Calculated properties

DFT (PBEsol) predicts that Co7Ru in Im-3m has a net magnetic moment μ of 1.7 Bohr magnetons per atom.